Computed values

a mean-field microkinetic model on rev-vdW-DF2 (worse than guessing on published processes) run on thermal ALD of CuAl2 on Al/Cu-terminated θ-CuAl2(101) from Cu(P(CH3)3)(acac), then Al(CH3CH(CH2)CH3)3, doses: 10 Pa for 2 s then 100 Pa for 10 s, with 5 s purges, acac: acetylacetonate (remark: this model missed its lab check; growth from the precursor alone may be false; the precursor already loosens a ligand as it lands; the model has no sink for the precursor's carbon, so any that stays limits growth; saturation is unsure, as dense layers rebuild the surface; no growth of CuAl2, with solid C favoured; that may be false, as this functional puts deposition too far uphill; the co-reactant alone keeps depositing its own metal; deposition starts late, within 200 more cycles) finished: net Al growth per cycle (300 °C) = 0.00 atoms/nm², net Cu growth per cycle (300 °C) = 0.00 atoms/nm²
a mean-field microkinetic model on optB88-vdW//rev-vdW-DF2 (worse than guessing on published processes) run on thermal ALD of Ni2Al3 on Al-terminated Ni2Al3(10-11) from Ni(tmeda)Cl2, then Al(CH3)3, then H2, doses: 10 Pa for 2 s then 100 Pa for 10 s then 100 Pa for 10 s, with 5 s purges, tmeda: tetramethylethylenediamine (remark: this model missed its lab check; the precursor already loosens a ligand as it lands; the model has no sink for the precursor's carbon, so any that stays limits growth; self-limited growth, with solid C favoured) finished: net Al growth per cycle (300 °C) = 0.32 atoms/nm², net Ni growth per cycle (300 °C) = 0.21 atoms/nm²